With r2SCAN+rVV10, we obtain for the etch step (*Ge)2(*GeF)GeF + H(g) → (*Ge)2GeHF + *GeF• (H• breaking the Ge-Ge dimer bond) on Ge(100)-(2×1), with one F on each dimer atom (1.28 nm² cell) (remark: this method missed its lab check on barriers; for an etchant aimed at that atom, though a free one may go elsewhere; no saddle was found; semilocal DFT tends to lower or remove radicals' barriers) an activation barrier (from the start of the path) of 0.00 eV.
Calculations on C2H6 adsorbed on α-cristobalite SiO2(101) with 4.9 F per nm² (coverage 0.61 per nm², intact) with r2SCAN+rVV10 yield a shortest nonbonded distance from adsorbate H to surface Si of 3.12 Å, a largest change in C-H bond length on adsorption of 0.001 Å and a largest change in C-C bond length on adsorption of 0.001 Å.
Calculations on the reaction TiCl3* → TiCl2* + Cl* (further dissociation; following TiCl4 → TiCl3* + Cl*; the grafted Ti is bonded to seven Co of the surface) on pristine Co(0001) surface (0.84 nm² cell) with r2SCAN+rVV10 yield a Bader charge of the reacting Co atom at the transition state of 0.11 e, a Bader charge of the reacting Ti atom at the transition state of 1.53 e and a Bader charge of the reacting Cl atom at the transition state of -0.61 e.
Calculations on a Pd substitutional on Zn (Pd_Zn) in ordered ZnSe0.25S0.75 (P-43m, #215) (an ordered alloy) with r2SCAN with HSE06 band edges yield a zero phonon line (hole capture at charge -1) of 1.59 eV, a relaxation energy (hole capture at charge -1) of 0.27 eV, a mean phonon energy (hole capture at charge -1) of 28 meV, a lower bound on the Huang Rhys factor (hole capture at charge -1) of 9.6, a classical barrier to nonradiative capture (hole capture at charge -1) of 1.63 eV and an emission width at 300 K (hole capture at charge -1) of 0.29 eV.
With harmonic transition-state theory on r2SCAN+rVV10//rev-vdW-DF2, we obtain for loss of one H atom from adsorbed AlH(CH3)Cl to the surface, forming Al(CH3)Cl* and H*, on Al-terminated NiAl(100) (remark: the same calculation in rev-vdW-DF2 missed its lab check on barriers) a log10 of the forward rate constant in s⁻¹ (200 °C) of 8.2, a log10 of the forward rate constant in s⁻¹ (300 °C) of 9.1, a log10 of the forward rate constant in s⁻¹ (400 °C) of 9.6, a log10 of the backward rate constant in s⁻¹ (300 °C, per site at unit coverages) of 9.2 and a log10 of the reaction probability per collision from the gas (300 °C) of 0.0.
Calculations on an O atom (bonded to 1 In, 1 Ga and 2 Zn; 2.79 Å from the defect) at an O vacancy holding one H (charge -1; as H on metal; the missing O was bonded to 3 In and 1 Ga; nearest metals Ga at 1.6 Å, In at 1.8 Å, In at 2.3 Å, In at 2.7 Å and In at 3.4 Å) in amorphous phase of In-Ga-Zn-O with 3:1:1 cation stoichiometry with HSE06 on r2SCAN geometries (remark: such values missed their lab check; a learned potential made the glass; metals trap two of the electrons, and in HSE06 such forms are almost never as stable as charge +1) yield a quadrupole coupling C_Q of ¹⁷O of -2.58 MHz.
Calculations on a Ga atom (bonded to 4 O; 2.67 Å from the defect) at interstitial H (charge -1; as a hydroxyl; nearest metals Zn at 2.6 Å, Zn at 2.7 Å, Ga at 2.7 Å, In at 2.8 Å and Ga at 2.9 Å) in amorphous phase of In-Ga-Zn-O with 1:3:2 cation stoichiometry with HSE06 on r2SCAN geometries (remark: such values missed their lab check; a learned potential made the glass; metals trap two of the electrons, and in HSE06 such forms are almost never as stable as charge +1) yield a quadrupole coupling C_Q of ⁷¹Ga of 14.1 MHz.
Calculations on the ligand transfer F* + SiCl2(CH3)2 → Cl* + SiFCl(CH3)2, which hands Cl to a top Sc atom (originally bonded to 5 F) on 5-fold site on the ScF3(100) surface (1.62 nm² cell) with RPBE//r2SCAN+rVV10 (remark: not checked against measurements) yield an energy of the most strongly bound state found (relative to the separated reactants) of -0.46 eV and a reaction energy (from the most strongly bound state found to the separated products) of 0.37 eV.